Simulation summary

## monoclinic nickel aluminum chloride (NiAlCl6) (space group C2/m), +4.5% biaxial strain in (100), no Poisson relaxation
rev-vdW-DF2 results
density of states within about 0.4 eV of the Fermi level: 0.366 states/eV per atom
spin polarisation near the Fermi level: 81.10 %
largest spin moment on one atom: 0.686 μB
energy relative to the unstrained cell: 20.58 meV/atom
mean in-plane stress, positive in tension: 3.478 GPa